SiZrO4 (Cmmm) by GW (G0W0 from PBE) => calculated min. direct gap 3.176 eV